MgZrPtCu in F-43m
functional: r²SCAN
absorption of a small sphere in water (400 to 700 nm): 18 μm²/μm³
absorption of a small sphere in water (700 to 1350 nm): 8.0 μm²/μm³

HfNbMo in No. 38
functional: r²SCAN
absorption of a small sphere in water (400 to 700 nm): 10 μm²/μm³
absorption of a small sphere in water (700 to 1350 nm): 3.3 μm²/μm³

Y3Sn2Si2 in No. 12
functional: r²SCAN
absorption of a small sphere in water (400 to 700 nm): 14 μm²/μm³
absorption of a small sphere in water (700 to 1350 nm): 5.8 μm²/μm³

SrZn2Ge2 in No. 139
functional: r²SCAN
absorption of a small sphere in water (400 to 700 nm): 19 μm²/μm³
absorption of a small sphere in water (700 to 1350 nm): 4.4 μm²/μm³